Relaxed structures from a DFT study of the aqueous cleavage of the Mo-O bond of MoO2(OH)-OMoO2OH (a cluster model of MoO3) by OH⁻; 2 further explicit waters, hydrolysis

They can include metastable forms and fragments. Learned potentials proposed many of the starting structures.

The reactants' complex (7 H, 2 Mo and 10 O atoms, charge -1, singlet), relaxed in B3LYP-D4 in a continuum of water:
19
pbc="F F F"
O -2.279 -0.208 0.788
Mo -1.934 1.28 -0.049
O -3.408 2.14 -0.329
O -0.877 2.256 0.94
O -1.097 0.905 -1.71
Mo 0.276 -0.18 -2.431
O 0.506 0.196 -4.101
O -0.168 -1.853 -2.264
O 1.768 0.102 -1.552
O -0.404 -2.222 0.52
O 1.72 -0.867 0.868
O 1.06 1.057 2.405
H 0.363 1.555 1.903
H -1.117 -1.561 0.692
H -0.378 -2.283 -0.461
H 0.864 -1.454 0.785
H 1.839 -0.469 -0.058
H 1.779 1.69 2.553
H 1.488 -0.083 1.5

The products' complex (7 H, 2 Mo and 10 O atoms, charge -1, singlet), relaxed in B3LYP-D4 in a continuum of water:
19
pbc="F F F"
O -3.51 -1.092 -1.242
Mo -1.886 -0.937 -0.688
O -1.751 0.415 0.424
O -0.82 -0.642 -2.051
O -1.411 -2.539 0.174
Mo 1.713 -0.875 1.603
O 2.871 -1.041 2.871
O 2.478 -0.142 0.198
O 0.305 0.213 2.218
O 1.092 -2.446 1.164
O -0.283 2.625 -0.304
O 1.134 0.98 -1.661
H 0.405 0.302 -1.894
H -0.473 0.316 1.607
H -0.481 -2.581 0.536
H -0.793 3.254 -0.838
H -0.93 1.943 -0.004
H 0.623 1.723 -1.163
H 1.718 0.522 -0.949

The products' complex (7 H, 2 Mo and 10 O atoms, charge -1, singlet), relaxed in B3LYP-D4 in a continuum of water:
19
pbc="F F F"
O 1.845 0.252 1.394
Mo 0.411 0.275 2.391
O 0.863 0.359 4.057
O -0.578 -1.298 2.128
O -0.562 1.677 1.97
Mo -0.374 1.537 -1.8
O 1.08 2.375 -1.5
O -1.088 2.116 -3.242
O -0.005 -0.279 -1.976
O -1.567 1.82 -0.411
O 2.19 -1.081 -0.925
O -1.592 -1.863 -0.257
H -0.969 -1.5 1.223
H 0.88 -0.639 -1.589
H -1.192 1.809 0.537
H 2.178 -2.032 -0.731
H 2.125 -0.63 -0.044
H -2.521 -1.593 -0.311
H -1.125 -1.305 -0.916
